Simulation summary

* InGaZnO4 (amorphous), H atom (of a hydroxyl; nearest O at 0.992 and 1.69 Å; its O has Ga at 1.93 Å (which has 3 O), In at 2.62 Å (6 O)) at interstitial H (charge -1; as a hydroxyl; nearest metals Ga at 2.2 Å, Zn at 2.3 Å, Ga at 2.7 Å, Ga at 2.7 Å and In at 3.0 Å): HSE06 on r2SCAN geometries (remark: such values missed their lab check, which had only other elements; a learned potential made the glass; metals trap two of the electrons, and in HSE06 such forms are almost never as stable as charge +1) quadrupole coupling C_Q of ²H 0.217 MHz, field-gradient asymmetry η 0.07